Simulation summary

[GGA-PBE] Si7C (space group R3): heat of formation = 0.27 eV/atom